Calculated properties

AgAuMg₂ in P4/mmm, tetragonal, V_Ag (q = 0) center, supercell size: 32 atoms, reference: pure elements by PET-OMat-S (machine-learned potential) → formation energy E_f 0.6 eV
Mn₂Nb Laves phase by DFT (PBEsol) → density of electronic states g(E) within roughly 0.4 eV on either side of the Fermi level 1.448 states/eV per atom
Pd₇PtSn in Fmm2, orthorhombic by SevenNet-l3i5 (machine-learned potential) → Hill shear modulus 43.99 GPa, Young's modulus E in the Hill approximation 121.2 GPa, ω_max(Γ) of the simulation cell 168.9 cm-1, energy of mixing ΔE_mix (reference states: Pd₈Sn and Pt₈Sn, both in space group I4/mmm) -9.082 meV/atom, Voigt-Reuss-Hill Poisson ratio ν_VRH 0.378, longitudinal acoustic velocity (polycrystalline average) 4.286 km s⁻¹
CS₅Ta₄ in C2/m, monoclinic, (100) facet, thickness t = 7.3 Å by MS1 (remark: doubtful) → vacuum work function 4.1 eV